Calculated properties

DFT-PBE run on IrCuAl4 (Cmmm, No. 65) finished: D(E) averaged from about 0.2 eV below to about 0.2 eV above EF = 0.379 states/eV per atom